DFT results

HSE06 predicts that triclinic PrBi7Sn6O24 (P1, no. 1) (remark: 4f levels left out) has a calculated Eg (direct) of 3.04 eV and a calculated Eg^SOC of 2.82 eV. r²SCAN predicts that Ga3SiCN3 (Pm) has a bulk modulus K of 205 GPa. r²SCAN predicts that the copper interstitial in tetragonal HfZr4C5 (I4/mmm, no. 139) has a Cu–host binding energy for a single guest atom of -4.78 eV, a relaxation volume of one Cu interstitial of 15.7 Å3 and a change in total magnetic moment of the cell on adding one Cu atom of 0.00 Bohr magnetons. the Bethe-Salpeter equation (on r2SCAN's bands) gives monoclinic Sr16Sc31SbO64 (Cm, no. 8) (gap: HSE06) a BSE binding energy of the lowest singlet exciton of 0.395 eV and a singlet–triplet energy gap ΔEST of 51.3 meV. r²SCAN predicts that the (211) surface of Ti2MnOs (Fm-3m) has a work function Φ of 3.81 eV. r²SCAN predicts that trigonal Sr9In3O2 (P-3m1, no. 164) (remark: with most of the surface rearranged) has a crystal elongation from the Wulff construction of 1.07, a flatness of the crystal's equilibrium form of 1, a proportion of the equilibrium particle surface occupied by the dominant facet type of 37 %, an area-averaged γ of the equilibrium crystal shape (ECS) of 0.56 J m⁻², an energy of formation for a particle 5 nanometres in size of -0.976 eV atom⁻¹ and a sphericity Ψ of the equilibrium particle shape of 0.96. r²SCAN gives cubic Fe2MoAl (Fm-3m, no. 225) a lowest E_f (antisite pair) of 0.88 eV. r2SCAN+rVV10 predicts that Sc4GaTe (Pnma) has a mean atomic volume of 22.0 Å³/atom. r2SCAN+rVV10 predicts that the (101) facet of orthorhombic Ni2Ir (Immm, no. 71) has a work function Φ of 5.31 eV. r²SCAN predicts that the (010) facet of orthorhombic Sc3CO2 (Immm, no. 71) (remark: on (010), next to C and Sc, at a higher saddle than the lowest, with the bond at 2.02 Å) has a r2SCAN transition-state energy for N2 dissociation of 0.852 eV. r2SCAN+rVV10, without spin-orbit coupling, at 300 K gives monoclinic TmP5 (P21/m, no. 11) an electron density-of-states effective mass of 0.70 mₑ and a hole density-of-states effective mass of 0.71 mₑ. r²SCAN predicts that a neutral oxygen monovacancy in tetragonal Cu6TaO8 (I422, no. 97) (O-rich growth conditions) has an E_form of 1.48 eV. r²SCAN predicts that monoclinic Rb2TeSe4 (C2/m, no. 12) has a magnetization M of 0.00 Bohr magnetons per atom. r²SCAN predicts that triclinic BaPdP2O7 (P-1, no. 2) has a mean atomic volume of 14.5 Å³/atom. r2SCAN+rVV10 predicts that beta-SrCN2 has a bulk modulus K of 65 GPa. r2SCAN+rVV10 predicts that MgBe2Se3 (Cmc21) has a magnetization M of 0.00 Bohr magnetons per atom.